According to PBEsol ΔSCF on r²SCAN+rVV10 geometries, a Cl atom (in AlCl2; bonded to Al, and to Hf of the surface; accepting an H bond from O) of the adsorbed product of the step O-H* + AlCl3 → O-AlCl2* + HCl on hydroxylated monoclinic HfO2(001) surface (7.6 bridging OH/nm²) (surface coverage 0.95 nm⁻²) (remark: its lab check passed, but had no case like this; the product may have lower forms) has a BE(Cl 2p3/2) relative to E_vac of the surface prior to adsorption (single-line experimental calibration) of 203.80 eV. At the r²SCAN ΔSCF on r²SCAN+rVV10 geometries level, a Cl atom (in Cl4Ta; bonded to Ta, and to Ti of the surface; one of 4 alike) of the adsorbed product of the step TaCl5 → TaCl4* + Cl* on clean TiN(100) (surface coverage 0.86 nm⁻²) (remark: its lab check passed, but had no case like this; the product may have lower forms) shows a Cl 2p3/2 binding energy (referenced to the Fermi level, calibrated to one measured line) of 199.50 eV.